- Ge6SiC (R3m), (11-20) surface, 9.5 Å film: r2SCAN surface energy 0.87 J/m2
- AgAl3 (P4/nmm), (100) surface, 8.6 Å film: r2SCAN surface energy 0.98 J/m2
- TiTaMo4(010) (Cmmm), 14.3 Å film: PET-OMat-S (machine-learned potential) surface energy 3.57 J/m2
- Pt3S2Se2Te2 (C2/m), (110) surface, 11.0 Å film: r2SCAN (remark: doubtful: it includes the strain energy of another functional's geometry) surface energy 0.81 J/m2